Calculated properties

r²SCAN+D3(BJ) predicts that Sc2S3 [R-3] (at 2 GPa) has a V/N of 20.8 Å³ per atom. r2SCAN gives Sr6AlFeO2 [Fm-3m] (-1.5% [111] uniaxial strain, lateral dimensions fixed) an average DOS within approximately ±0.2 eV of the Fermi level of 0.505 states/eV per atom, a spin polarization near the Fermi level of -54.77 % and a largest local magnetic moment (spin contribution) of 2.766 μB. r2SCAN predicts that Y6AlGaCN [F-43m] has a computed band-gap energy of 0.00 eV. HSE06 gives MgZn2Se2Te [Cm] a V/N of 26.3 Å³ per atom. r2SCAN predicts that Rb2CdThSe4 [P2/m] has a V/N of 31.6 Å³ per atom. In experiments on AlP (phase not stated) at ambient pressure, the band gap is 2.45 eV (approximate). LDA predicts that B8 AlP (pressure: 4 GPa) has a computed band-gap energy of 0.00 eV. When unstrained Au (ccp, Fm-3m) is measured, the density is 19.32 g/cm³ (293 K). r2SCAN gives face-centered cubic Au (-1.5% uniaxial deformation along [001]) (remark: doubtful: the k-mesh, or the interpolation on it, may be too coarse) a mass density of 18.66 g/cm³ and an average Poisson strain of 0.778 %. PBEsol gives CdPb3Sn2Se6 [Pm] (pressure: 3 GPa) a V/N of 25.4 Å³ per atom. PBEsol predicts that LaLuCu2O2S2 [P4mm] has a V/N of 15.2 Å³ per atom. HSE06 gives W2B [I4/mcm] (+1.5% uniaxial deformation along [100]) an average DOS within approximately ±0.2 eV of the Fermi level of 0.431 states/eV per atom, a strain energy Es of 3.753 meV atom⁻¹ and a uniaxial stress (tension positive) of 6.703 GPa. r2SCAN predicts that CdInAlO4 [Imma] (remark: doubtful) has a hole effective mass (harmonic mean over directions) of 1.442 m_0. PBEsol+D3 predicts that CaMgSe2 [P4/mmm] (-1.5% biaxial strain in the (100) plane) has a V/N of 22.1 Å³ per atom.